Simulation summary

We ran HSE06 hybrid DFT on germanium on a lattice site neighboring a native silicon interstitial (Ge<sub>Si</sub>–Si<sub>i</sub>) in diamond cubic Si (space group Fd-3m, No. 227) (charge +1, spin 1/2, about Cs symmetry, nucleus: Si with 3 Si at 2.37 to 2.39 Å and 1 Ge at 2.42 Å, 2.8 Å from the atom with the most spin) (remark: this charge is never the stable one; the isotropic part lacks core polarization) and found that its ²⁹Si HFC A<sub>xx</sub> (principal value of smallest magnitude) is -87.5 MHz, its ²⁹Si principal hyperfine coupling constant (intermediate in magnitude) is -88.8 MHz and its largest-magnitude principal component of A(²⁹Si) is -89.0 MHz.